Calculated properties

| formula | space group | case | theory | root-mean-square displacement of Au along one axis at 298 K by PBEsol [Å] |
|---|---|---|---|---|
| Th2Au2Cd | P4/mbm | element: Au | PBEsol, harmonic | 0.093 |
| ScAuSi | P-6m2, No. 187 | element: Au | PBEsol, harmonic | 0.074 |